AlNaO2 (I-42d) | DFT-PBEsol | mean atomic volume: 12.2 A^3/atom
BaSr2CaO4 (Cmmm) | DFT (LDA) | mean atomic volume: 16.4 A^3/atom
Hf2Ge (I4/mcm) | PET-OMat-S (machine-learned potential) (remark: without LO-TO splitting) | highest optical phonon frequency at Γ: 244 1/cm
SbSeS (Cm) | B3LYP+SOC | calculated Eg: 1.78 eV